First-principles data

amorphous InGaZnO4 (cooled at 270 K/ps), defect-free, quenched sample 4
functional: LAK ΔSCF on r2SCAN geometries
remark: such values missed their lab check; a learned potential made the glass
change in the mean binding-energy difference O 1s less In 3d (relative to crystalline In2O3): 0.13 eV
change in the mean binding-energy difference O 1s less Ga 2p (relative to crystalline β-Ga2O3): -0.50 eV
change in the mean binding-energy difference O 1s less Zn 2p (relative to crystalline ZnO): -0.39 eV